When alpha-WB [I41/amd] is calculated with r2SCAN meta-GGA, the theoretical band gap is 0.0 eV. Experiment gives it a band gap of 0 eV (a metal, no gap).